First-principles data

We ran DFT (PBEsol) on ZrRuSi (Pnma, orthorhombic) ([001] axis strained by +2.4%, remaining dimensions unchanged) and found that its density of states within about 0.4 eV of the Fermi energy is 0.569 states/eV per atom, its ΔE vs. the undeformed cell is 7.435 meV atom⁻¹ and its uniaxial tensile stress (negative in compression) is 6.258 GPa.

When GaB4As3PSb (P1, triclinic) is calculated with HSE06 hybrid DFT, the a-axis length is 5.009 Å, the b-axis lattice constant is 6.085 Å, the c-axis lattice parameter is 6.098 Å, the ρ_calc is 5.255 g/cm³, the mean nearest-neighbour distance is 2.083 Å and the d_min(B–first shell) is 1.980 Å.

We ran DFT-LDA on LaB2C (R-3m, rhombohedral) (remark: without LO-TO splitting) and found that its highest phonon wavenumber at q = 0 (without LO–TO splitting) is 1383 1/cm.

When Sc3RuCoGa4 (P-6, hexagonal) (ε_biax = -0.8% in the (0001) plane) is calculated with SevenNet-l3i5 (machine-learned potential), the ΔE vs. the undeformed cell is 1.037 meV atom⁻¹ and the average in-plane stress (tensile positive) is -1.243 GPa.

When MgB4 (Pnma) (+2.4% biaxial strain in the (001) plane) is calculated with mBJ, the direction-averaged hole mass mh (harmonic mean) is 0.203 mₑ.

Experimentally, WO3 (P21/c) at ambient pressure has an electron mass of 0.9 m_e (298 K, approximate value). When WO3 (tungstic oxide) (Pm-3m, cubic) (P = 20 GPa) is calculated with HSE06 hybrid DFT (remark: doubtful), the electron effective mass m* is 0.26 mₑ.

We ran r2SCAN meta-GGA on Y3Cu2Au (P4/mmm) (remark: doubtful: it includes the strain energy of another functional's geometry) and found that its formation energy per atom is -0.47 eV atom⁻¹.

We ran HSE06 hybrid DFT on ZrV3N4 (Cmmm) (remark: doubtful) and found that its theoretical band gap is 0.00 eV.

When Pb7Se3Te4 (R3m, rhombohedral) is calculated with DFT (PBEsol) (remark: doubtful), the direction-averaged hole mass mh (harmonic mean) is 0.116 mₑ.

We ran OFR2 on ZrAg3S4 (P-43m, cubic) and found that its volume is 27.4 Å³ per atom.

We ran r²SCAN0 on Cd2Zn3Se5 (I-4m2) and found that its theoretical direct gap Eg,dir is 2.828 eV.

We ran r²SCAN+D3(BJ) on C8H6O2 (P21/c, monoclinic) and found that its mean nearest-neighbour distance is 1.149 Å, its angle β between the conventional lattice vectors a and c is 114.7 ° and its ⟨dNN⟩ (O site, 2-fold coordination) is 1.366 Å.

When Zn5S2Se2Te (P-1, triclinic) is calculated with DFT (PBEsol), the ρ_calc is 6.023 g/cm³, the mean nearest-neighbour distance is 2.491 Å, the a-axis length is 3.715 Å, the b-axis lattice constant is 6.486 Å, the c-axis lattice parameter is 8.376 Å and the ⟨dNN⟩ (Zn site, 6-fold coordination) is 2.663 Å.

We ran DFT (PBEsol) on ReNi4 (I4/m, tetragonal) and found that its density of states within about 0.2 eV of the Fermi energy is 0.692 states/eV per atom, its Voigt–Reuss–Hill shear modulus is 128.8 GPa, its Young's modulus E in the Hill approximation is 334.4 GPa, its elastic constant C11 is 407.7 GPa, its elastic constant C12 is 193.6 GPa and its elastic constant C13 is 224.4 GPa.

When BaSrMgS2I2 (Cmcm, orthorhombic) is calculated with r2SCAN meta-GGA, the direction-averaged hole mass mh (harmonic mean) is 0.813 mₑ and the ΔE vs. I4mm order is 1.909 meV atom⁻¹.

We ran DFT (PBEsol) on Hf2Mo (C2/m, monoclinic) and found that its density of states within about 0.2 eV of the Fermi energy is 0.903 states/eV per atom.

We ran r2SCAN meta-GGA on ZnN (F-43m, cubic) (in the CoN lattice) and found that its optical reflectance for 589 nm light is 92.55 %, its refractive index at a wavelength of 589 nm is 0.276, its imaginary part of the refractive index at 589 nm is 3.631, its refractive index at a wavelength of 193 nm is 1.860 and its imaginary part of the refractive index at 193 nm is 0.358.

We ran DFT (PBEsol) on Pb3SnCd2Se6 (P-3m1, trigonal) and found that its volume is 25.9 Å³ per atom.

When HfZr3TiO10 (R3m, rhombohedral) is calculated with SevenNet-0 (machine-learned potential), the volume is 10.9 Å³ per atom.

We ran r2SCAN meta-GGA on Hg5S3Se2 (Cm, monoclinic) ([010] axis strained by +2.4%, remaining dimensions unchanged) and found that its ΔE vs. the undeformed cell is 3.732 meV atom⁻¹ and its uniaxial tensile stress (negative in compression) is 1.848 GPa.

We ran DFT (PBEsol) on ScTa2In4 (I4/mmm, tetragonal) and found that its formation energy per atom is -0.05 eV atom⁻¹.

We ran r²SCAN+rVV10 on Ge2C3 (Imm2, orthorhombic) and found that its formation energy per atom is 0.76 eV atom⁻¹.

We ran DFT (PBEsol) on Ti2CoAl4 (Cm, monoclinic) and found that its density of states within about 0.2 eV of the Fermi energy is 0.718 states/eV per atom.

When ZnGa3AsTe4 (P1) is calculated with HSE06 hybrid DFT, the theoretical direct gap Eg,dir is 1.515 eV.